Q: What does PBEsol give for Na2Li2HfO4 [C2/m]?
A: The E_form is -2.4 eV per atom.

Q: What does r2SCAN+D3(BJ)-ATM give for the (001) surface of NbGa [I41/amd] (19.7 Å film)?
A: The E_surf is 2.6 J/m^2.

Task: estimate the PET-MAD-S 1.6 (machine-learned potential) result for rock-salt BaTe [Fm-3m].
Answer: compression modulus 30 GPa
Experimentally, it has a bulk modulus of 30.5 GPa (rock-salt).

Task: estimate the HISS result for Ca2Cu3O5 [Cmmm].
Answer: density of electronic states g(E) within roughly 0.2 eV on either side of the Fermi level 0.233 states/eV per atom

Task: estimate the HSE06 result for the (11-20) surface of Mo2GaC [R3m] (6.0 Å film).
Answer: work function Φ 3.8 eV

Task: estimate the r2SCAN result for the neutral H_i defect in Fe4CoPd2Ni [P4/mmm, #123] (32-atom cell).
Answer: density of electronic states g(E) within roughly 0.4 eV on either side of the Fermi level 0.691 states/eV per atom, near-E_F spin polarization -63.09 %, total spin moment m_s of the cell 60.6 μ_B and maximum local spin moment 3.139 μ_B

Task: estimate the r2SCAN+rVV10 result for a neutral As-on-Co antisite in LaCoAs2 [P4/nmm] (32-atom cell).
Answer: density of electronic states g(E) within roughly 0.4 eV on either side of the Fermi level 0.501 states/eV per atom, near-E_F spin polarization -6.04 %, total spin moment m_s of the cell 8.485 μ_B and maximum local spin moment 1.381 μ_B

Task: estimate the rVV10 result for a freestanding sheet of Bi2Sb2STe5 [P2/m, #10] (2 layers).
Answer: electron effective mass m* 0.09 mₑ

Task: estimate the r2SCAN result for NiZrGeAs [P4/nmm, #129].
Answer: density of electronic states g(E) within roughly 0.2 eV on either side of the Fermi level 0.798 states/eV per atom

Q: What does r2SCAN give for a sheet of WSTe [Pmma] (1 layer)?
A: The ionization potential (IP) is 5.1 eV.

Task: estimate the HSE06 result for the (11-20) surface of KTlO2 [R-3m] (3.4 Å film).
Answer: theoretical bandgap 2.9 eV

Task: estimate the HSE06 result for the (11-20) facet of Co2PtTe6 [P-31m, #162] (10.0 Å film).
Answer: work function Φ 5.1 eV

Q: What does PBEsol give for the Ga_Zn defect in ZnMn2Te4 [I41/amd, #141] (1 in 4)?
A: The density of electronic states g(E) within roughly 0.4 eV on either side of the Fermi level is 0.665 states/eV per atom, the near-E_F spin polarization is -3.59 %, the total spin moment m_s of the cell is 30.05 μ_B and the maximum local spin moment is 3.701 μ_B.

Task: estimate the PBEsol result for the Al_Ge defect in Ba2GeP2 [P21/c, #14] (1 in 8).
Answer: total spin moment m_s of the cell 1 μ_B and maximum local spin moment 0.074 μ_B

Q: What does r2SCAN give for the neutral In_i defect in Hf4InTe8 [R-3m, #166] (26-atom cell, from the pure elements)?
A: The ΔE_f is 0.5 eV.

Task: estimate the r2SCAN result for the (11-20) facet of Ru3PtAl4 [R-3m, #166] (10.5 Å film).
Answer: mean NN distance 2.546 Å, slab thickness between the outermost nuclei 8.496 Å and minimum distance between any two atoms 2.528 Å